Calculated properties

r2SCAN+rVV10 gives Zn2AlAsTe2 [P3m1, No. 156] a formation energy per atom of -0.5 eV atom⁻¹.